Computed values

Task: estimate the r²SCAN on HSE06 geometries result for an In-site vacancy next to a P-site vacancy in zincblende indium(III) phosphide (space group F-43m) (charge -1, spin 1/2, about C3v symmetry, nucleus: P with 4 In at 2.56 Å, 6.32 Å from the atom with the most spin, mean of 6 alike) (remark: this charge is never the stable one; the isotropic part lacks core polarization).
Answer: isotropic hfcc a(³¹P) 12.3 MHz and ³¹P anisotropic hyperfine coupling constant b (A∥ = a + 2b) 2.22 MHz

Task: estimate the hybrid DFT (HSE06) result for P on the Si site next to an O-site vacancy in low quartz (silicon dioxide) (charge 0, spin 1/2, about C1 symmetry, nucleus: P with 3 O at 1.60 to 1.64 Å, part of the defect, 2.62 Å from the atom with the most spin) (remark: the isotropic part lacks core polarization).
Answer: isotropic hfcc a(³¹P) 1712 MHz and ³¹P anisotropic hyperfine coupling constant b (A∥ = a + 2b) 85.2 MHz

Q: What does DD-PBE0 on HSE06 geometries give for a Ga-site vacancy next to a P-site vacancy in 3C-gallium(III) phosphide (charge +1, spin 1/2, about Cs symmetry, nucleus: P with 3 Ga at 2.35 Å, with the most spin) (remark: the isotropic part lacks core polarization)?
A: The isotropic hfcc a(³¹P) is 390 MHz and the ³¹P anisotropic hyperfine coupling constant b (A∥ = a + 2b) is 179 MHz.

Task: estimate the hybrid DFT (HSE06) result for C on Si's site next to P on Si's site in beta-Si3N4 (space group P63/m) (charge 0, spin 1/2, about C1 symmetry, nucleus: P with 4 N at 1.54 to 1.69 Å, part of the defect, 3.36 Å from the atom with the most spin) (remark: the isotropic part lacks core polarization).
Answer: isotropic hfcc a(³¹P) 5.46 MHz and ³¹P anisotropic hyperfine coupling constant b (A∥ = a + 2b) -0.96 MHz

Q: What does hybrid DFT (HSE06) give for P on the N site in wurtzite aluminum nitride (space group P6_3mc) (charge +1, spin 1/2, about C3v symmetry, nucleus: P with 4 Al at 2.22 to 2.42 Å, part of the defect and with the most spin) (remark: the isotropic part lacks core polarization)?
A: The isotropic hfcc a(³¹P) is 41.5 MHz and the ³¹P anisotropic hyperfine coupling constant b (A∥ = a + 2b) is 208 MHz.